{"formula": "MoCu5", "sg": "Cmmm", "xc": "GGA-PBEsol", "volume [Å³/atom]": 12.2}
{"formula": "TiSnZrS6", "sg": "P-31c", "xc": "rev-vdW-DF2", "formation energy [eV/atom]": -1.16}
{"formula": "NbRu4Al", "sg": "F-43m", "xc": "r²SCAN", "density [g/cm³]": 9.605, "mean distance to the nearest neighbour [Å]": 2.655, "lattice constant a [Å]": 7.130, "mean distance from the Ru site to its 6 nearest neighbours [Å]": 2.521}
{"formula": "TiIrRhGa", "sg": "I-4m2", "xc": "OFR2", "remark": "doubtful: it includes the strain energy of another functional's geometry", "formation energy [eV/atom]": -0.87}
{"formula": "Ti3MoCo2Si3", "sg": "Amm2", "xc": "DFT-LDA", "density of states within about 0.2 eV of the Fermi level [states/eV per atom]": 0.588}
{"formula": "GaIn3N2Sb2", "sg": "Pm", "case": "uniaxial strain ∥ [001]: +2.4%", "xc": "MACE-MPA-0 (machine-learned potential)", "remark": "doubtful: it relaxed to a cell whose proportions differ from the given one's by over 8%", "energy relative to the unstrained cell [meV/atom]": 1.701, "uniaxial stress, positive in tension [GPa]": 0.941}
{"formula": "GeH3Cl", "sg": "Cmc21", "xc": "r2SCAN+D3(BJ)", "lowest optical phonon at the zone centre (negative if imaginary) [cm⁻¹]": 49.70}
{"formula": "Al3PAs2", "sg": "I-4m2", "case": "on the lattice of Ga3PAs2", "xc": "SevenNet-0+D3(BJ) (machine-learned potential)", "lowest optical phonon at the zone centre (negative if imaginary) [cm⁻¹]": 98.49}